DFT results

- monoclinic NiP₂ (space group C2/c): r2SCAN D_calc 4.54 g cm⁻³, formation energy with respect to competing phases 19 meV per atom, atomization energy per atom 4.22 eV/atom [measured: density = 4.576 g/cm³ (x-ray)]
- Cd2TeSe (space group R3m): r²SCAN+rVV10 D_calc 5.70 g cm⁻³, formation energy with respect to competing phases 19 meV per atom, atomization energy per atom 2.57 eV/atom
- rhombohedral C₂Na₆O₇ (space group R3̄): r2SCAN D_calc 2.32 g cm⁻³, formation energy with respect to competing phases 63 meV per atom, atomization energy per atom 4.48 eV/atom
- Mn2TaN3 (space group Cmc21): r2SCAN D_calc 7.09 g cm⁻³, formation energy with respect to competing phases 11 meV per atom, atomization energy per atom 5.68 eV/atom
- TlAg6Sc5(SeO4)12 (space group C2/m): r2SCAN D_calc 4.36 g cm⁻³, formation energy with respect to competing phases 11 meV per atom, atomization energy per atom 4.04 eV/atom
- tetragonal BeLa₃N₃ (space group P4/mmm): r2SCAN D_calc 6.54 g cm⁻³, formation energy with respect to competing phases 10 meV per atom, atomization energy per atom 5.61 eV/atom, electronic DOS g(E_F) 0.29 per eV per atom
- orthorhombic CrO₁₂P₂Sn₂ (space group Pbcn): r²SCAN+rVV10 D_calc 3.88 g cm⁻³, formation energy with respect to competing phases 12 meV per atom, atomization energy per atom 5.13 eV/atom
- rhombohedral GePbSn₂Te₄ (space group R3m): r²SCAN+rVV10 D_calc 6.83 g cm⁻³, formation energy with respect to competing phases 23 meV per atom, atomization energy per atom 3.25 eV/atom
- B33 HfPt (space group Cmcm): r2SCAN D_calc 16.63 g cm⁻³, atomization energy per atom 7.24 eV/atom, electronic DOS g(E_F) 0.399 per eV per atom
- Cu14Ni2Te15 (space group Pm): PBEsol D_calc 7.22 g cm⁻³, formation energy with respect to competing phases 102 meV per atom, electronic DOS g(E_F) 0.57 per eV per atom
- orthorhombic As₂CdGe (space group Pna2₁): r2SCAN D_calc 5.50 g cm⁻³, formation energy with respect to competing phases 6 meV per atom, atomization energy per atom 2.82 eV/atom [measured: As2CdGe (chalcopyrite, I-42d): density = 5.6 g/cm³ (298 K, crystalline)]
- tetragonal BaNaO₆SnTa (space group P4/nmm): r2SCAN D_calc 6.99 g cm⁻³, formation energy with respect to competing phases 17 meV per atom, atomization energy per atom 5.80 eV/atom
- triclinic Ba₃₂Ga₁₂O (space group P1̄): r²SCAN+rVV10 D_calc 4.68 g cm⁻³, formation energy with respect to competing phases 24 meV per atom, atomization energy per atom 2.84 eV/atom, electronic DOS g(E_F) 0.59 per eV per atom
- orthorhombic Ca₅Ge₁₀Tb₄ (space group Amm2): r2SCAN D_calc 5.82 g cm⁻³, electronic DOS g(E_F) 0.399 per eV per atom
- trigonal OS₃Si (space group P3₁): r²SCAN+rVV10 D_calc 1.97 g cm⁻³, formation energy with respect to competing phases 119 meV per atom, atomization energy per atom 4.40 eV/atom
- orthorhombic Co₂MnPt₃ (space group Cmmm): r2SCAN D_calc 15.12 g cm⁻³, formation energy with respect to competing phases 41 meV per atom, atomization energy per atom 5.28 eV/atom, electronic DOS g(E_F) 0.50 per eV per atom
- rhombohedral ordered ZrSe₀.₇₅S₁.₂₅ (space group R3m): r²SCAN+rVV10 D_calc 4.32 g cm⁻³, formation energy with respect to competing phases 13 meV per atom, atomization energy per atom 5.65 eV/atom
- cubic Cu₄LaO₂₄Sr₇V₄ (space group P4̄3m): r2SCAN D_calc 5.81 g cm⁻³, atomization energy per atom 5.45 eV/atom, electronic DOS g(E_F) 0.091 per eV per atom
- trigonal CuKMgTe₂ (space group P3m1): r2SCAN D_calc 4.22 g cm⁻³, formation energy with respect to competing phases 27 meV per atom, atomization energy per atom 3.04 eV/atom
- orthorhombic ClInS₂Sn (space group Pnma): r²SCAN+rVV10 D_calc 4.40 g cm⁻³, formation energy with respect to competing phases 35 meV per atom, atomization energy per atom 3.54 eV/atom
- orthorhombic AgAuF₄ (space group Cmc2₁): r²SCAN+rVV10 D_calc 7.13 g cm⁻³, formation energy with respect to competing phases 40 meV per atom, atomization energy per atom 2.97 eV/atom
- monoclinic Hf₃Nb₂Sb₃ (space group C2/m): r2SCAN D_calc 11.02 g cm⁻³, formation energy with respect to competing phases 110 meV per atom, atomization energy per atom 5.36 eV/atom, electronic DOS g(E_F) 0.52 per eV per atom
- trigonal InSbSe₃ (space group P321): vdW-DF-cx D_calc 5.79 g cm⁻³, formation energy with respect to competing phases 12 meV per atom [measured: InSbSe3 (α, orthorhombic): density = 6.11 g/cm³ (calculated from lattice parameters)]
- cubic Pd₄Sc₃Sn (space group Im3̄m): r2SCAN D_calc 7.94 g cm⁻³, atomization energy per atom 4.78 eV/atom, electronic DOS g(E_F) 0.579 per eV per atom